Calculations on a neutral Va_N center (next to 2 Mo and 4 W) in MoWN2 in Pmm2 (32-atom cell, from the pure elements) with PET-OMAD-S (machine-learned potential) yield a formation energy of 0.85 eV. Calculations on a neutral Se vacancy (site 2 of 3) in Hf2Se3Te in P3m1 (24-atom cell, from the pure elements) with PBE+D3(BJ) yield a formation energy of 3.98 eV. Calculations on a neutral Va_P center in SnSrP in P4/nmm (24-atom cell, from the pure elements) with SCAN (remark: doubtful: it includes the strain energy of another functional's geometry) yield a formation energy of 1.28 eV. With BLYP, we obtain for a neutral Va_Ta center in CoTaSb in F-43m (24-atom cell, from the pure elements) (remark: doubtful: it includes the strain energy of another functional's geometry) a formation energy of -3.69 eV. With optB88-vdW, we obtain for a neutral Va_Si center (next to 3 Ge and 1 Si) in Si3Ge5 in Pmm2 (under +0.75% of biaxial strain in the (100) plane ({110} on the underlying cubic axes), 32-atom cell, Ge-rich) (remark: doubtful: it includes the strain energy of another functional's geometry) a formation energy of 2.53 eV. With revPBE, we obtain for a neutral C interstitial in BaB6 in R-3m (under +3% of biaxial strain in the (111) plane, 28-atom cell, Ba-rich) (remark: doubtful: it includes the strain energy of another functional's geometry) a formation energy of 3.51 eV. Calculations on a neutral S vacancy (site 3 of 4) in SiGe3S8 in C2 (24-atom cell, from the pure elements) with r²SCAN+rVV10 (remark: doubtful: it includes the strain energy of another functional's geometry) yield a formation energy of 2.21 eV. With PET-OMat-S (machine-learned potential), we obtain for a neutral Si_C center in Ge4Si3C in R3m (32-atom cell, from the pure elements) a formation energy of -2.71 eV. With LDA, we obtain for a neutral Va_Cd center in SnCdCa in P31m (27-atom cell, from the pure elements) a formation energy of 0.96 eV. Calculations on a neutral Cd_Zn center (site 2 of 2) in Zn2Cd5SSe6 in R3m (42-atom cell, from the pure elements) with LDA (remark: doubtful: it includes the strain energy of another functional's geometry) yield a formation energy of -0.03 eV. Calculations on a neutral Ge_i center in antifluorite magnesium germanide in Fm-3m (24-atom cell, Mg-rich) with GGA-PBEsol (remark: doubtful) yield a formation energy of 2.22 eV. Calculations on a neutral Va_P center (site 3 of 6) in Ga2InAl5P6As2 in P1 (32-atom cell, from the pure elements) with r²SCAN yield a formation energy of 4.39 eV. Calculations on a neutral H_i center in TiHfSe4 in P-3m1 (24-atom cell, from the pure elements) with PET-OMat-S (machine-learned potential) (remark: doubtful: it includes the strain energy of another functional's geometry) yield a formation energy of 0.57 eV. With r²SCAN, we obtain for a neutral Va_As center (site 4 of 6) in GaB5As6 in Cm (36-atom cell, from the pure elements) (remark: doubtful: it includes the strain energy of another functional's geometry) a formation energy of 4.98 eV. With SevenNet-l3i5 (machine-learned potential), we obtain for a neutral Va_Te center (site 2 of 4) in Mo3WTe8 in Pmm2 (24-atom cell, from the pure elements) (remark: doubtful: it includes the strain energy of another functional's geometry) a formation energy of 2.01 eV. With GGA-PBEsol, we obtain for a neutral Va_Ir center in tetragonal IrV (under +0.75% of biaxial strain in the (001) plane, 32-atom cell, Ir-rich) a formation energy of 3.36 eV. With MACE-MPA-0 (machine-learned potential), we obtain for a neutral Va_O center (next to 1 Si) in magnesium metasilicate in C2/m (30-atom cell, from the pure elements) a formation energy of 6.35 eV. Calculations on a neutral Va_Se center (site 2 of 3) in Pt4S3Se3Te2 in Pm (24-atom cell, from the pure elements) with r²SCAN+rVV10 (remark: doubtful: it includes the strain energy of another functional's geometry) yield a formation energy of 1.90 eV. Calculations on a neutral Ta vacancy in TaTi3N4 in P-3m1 (32-atom cell, from the pure elements) with optB88-vdW (remark: doubtful: it includes the strain energy of another functional's geometry) yield a formation energy of 2.32 eV. Calculations on a neutral Va_O center in rutile iridium oxide (24-atom cell, Ir-rich) with GGA-PBEsol (remark: doubtful: it includes the strain energy of another functional's geometry) yield a formation energy of 2.62 eV. With r²SCAN, we obtain for a neutral Va_O center (site 2 of 2) in AlGaSc2O6 in R3 (40-atom cell, from the pure elements) a formation energy of 6.56 eV. With PET-OMat-S (machine-learned potential), we obtain for a neutral Ga_Sb center (next to 2 Ga and 2 In) in AlGaIn2Sb4 in P-4m2 (32-atom cell, from the pure elements) a formation energy of 0.99 eV. Calculations on a neutral Va_In center in InSc3N4 in R-3m (32-atom cell, from the pure elements) with r²SCAN yield a formation energy of 5.51 eV. Calculations on a neutral Bi-on-Te antisite in a sheet of Bi2Te2Se (35-atom cell, from the pure elements) with revPBE (remark: doubtful: it includes the strain energy of another functional's geometry) yield a formation energy of 1.36 eV.